formula; symmetry; system; theory; remark; result
rhombohedral perovskite LaCuO₃; -; Te substitutional on Cu, 1 in 8; r2SCAN+SOC; doubtful: it includes the strain energy of another functional's geometry; substitution energy -2.32 eV
Ca3YZr2N6; C2/m; (010) surface, 10.0 Å film; PET-MAD-S 1.6 (machine-learned potential); -; γ_surf 2.17 J/m^2
ZrTiO₄(100) slab; P4̄2₁m; 11.8 Å film; OFR2; -; electron affinity 4.48 eV
Au₅In₂; C2/c; -; PBEsol; -; volume 18.1 Å^3/atom